vdW-DF3-opt1 run on Rb2KPdCl4F2 (space group C2/m) (remark: doubtful: the cell and its end members may not have kept one structure) finished: ΔE_mix vs. I4/m Rb2KPdF6 and I4/m Rb2KPdCl6 = -9.085 meV/atom